Simulation summary

* Pd2NiCu3O6 (I4122): hybrid DFT (HSE06) computed minimum direct band gap 2.98 eV